Computed values

compound & method & remark & result \\
\hline
adsorbed Zn(C2H5)F on Ru(0001) & rev-vdW-DF2 & - & change in zero-point energy upon adsorption -0.03 eV; net Bader charge of the adsorbate -0.23 e; work-function difference between the surface with and without the adsorbate, one adsorbate per 1.02 nm² -0.26 eV; maximum harmonic vibrational wavenumber of the adsorbate 3007 cm-1 \\
CH3 adsorbed on Si-terminated C54-TiSi2(111) & rev-vdW-DF2 & - & change in zero-point energy upon adsorption 0.15 eV; net Bader charge of the adsorbate -0.66 e; work-function difference between the surface with and without the adsorbate, one adsorbate per 1.36 nm² -0.23 eV; maximum harmonic vibrational wavenumber of the adsorbate 3027 cm-1 \\
CH3C(CH2)OH on Co/Si-terminated CoSi2(110) & rev-vdW-DF2 & - & change in zero-point energy upon adsorption 0.02 eV; net Bader charge of the adsorbate -1.18 e; work-function difference between the surface with and without the adsorbate, one adsorbate per 1.21 nm² -0.46 eV; maximum harmonic vibrational wavenumber of the adsorbate 3402 cm-1 \\
WOCl adsorbed on Si-terminated tetragonal WSi2(112) & rev-vdW-DF2 & - & change in zero-point energy upon adsorption 0.04 eV; net Bader charge of the adsorbate -0.87 e; work-function difference between the surface with and without the adsorbate, one adsorbate per 1.24 nm² 0.31 eV; maximum harmonic vibrational wavenumber of the adsorbate 589 cm-1 \\
SiCl3F on Co/Si-terminated CoSi(100) & rev-vdW-DF2 & - & change in zero-point energy upon adsorption 0.02 eV; net Bader charge of the adsorbate -0.02 e; work-function difference between the surface with and without the adsorbate, one adsorbate per 1.17 nm² -0.24 eV; maximum harmonic vibrational wavenumber of the adsorbate 899 cm-1 \\
adsorbed BHI2 on Mo(321) & rev-vdW-DF2 & some starts fell apart, so it may be short-lived & change in zero-point energy upon adsorption 0 eV; net Bader charge of the adsorbate -0.15 e; work-function difference between the surface with and without the adsorbate, one adsorbate per 1.11 nm² -0.41 eV; maximum harmonic vibrational wavenumber of the adsorbate 2629 cm-1 \\
Al(N(CH3)2)Cl2 adsorbed on Al-terminated Al3Ti(110) & rev-vdW-DF2 & - & change in zero-point energy upon adsorption 0.02 eV; net Bader charge of the adsorbate -1.12 e; work-function difference between the surface with and without the adsorbate, one adsorbate per 1.4 nm² 0.10 eV; maximum harmonic vibrational wavenumber of the adsorbate 3005 cm-1 \\
CH4 adsorbed on Rh(211) & rev-vdW-DF2 & - & change in zero-point energy upon adsorption 0.01 eV; net Bader charge of the adsorbate 0.03 e; work-function difference between the surface with and without the adsorbate, one adsorbate per 1.07 nm² -0.41 eV; maximum harmonic vibrational wavenumber of the adsorbate 3070 cm-1 \\